Simulation summary

the reaction CH3CH2OH* → CH3CH2O* + H* on Mo(110) precovered with 5.3 I per nm², 1.12 nm² cell by rev-vdW-DF2 (remark: the layer rearranges into a higher form than its reference, and a lower one may exist) -> O-H distance in the transition state (breaking bond) 1.30 Å, magnitude of the transition state's imaginary frequency (rigid slab) 1357 cm-1, net Bader charge on the adsorbate in the transition state -0.44 e, zero-point correction to the forward barrier -0.19 eV
H–O bond scission of OH* to H* + O* over the Hf/N termination of HfN(100) by rev-vdW-DF2 (remark: the barrier may be too low, as DFT didn't follow the whole path) -> O-H distance in the transition state (breaking bond) 1.50 Å, magnitude of the transition state's imaginary frequency (rigid slab) 286 cm-1, net Bader charge on the adsorbate in the transition state -0.71 e, zero-point correction to the forward barrier -0.05 eV
CH$_{3}$OH(ads) → CH$_{3}$O(ads) + H(ads) on acetylacetonate-covered Rh(211) (1.7 ligands/nm²), 1.78 nm² cell, acac: acetylacetonate by rev-vdW-DF2 (remark: the barrier may be too high, as the path starts above the reactants' lowest state) -> O-H distance in the transition state (breaking bond) 1.37 Å, magnitude of the transition state's imaginary frequency (rigid slab) 1189 cm-1, net Bader charge on the adsorbate in the transition state -0.22 e, zero-point correction to the forward barrier -0.24 eV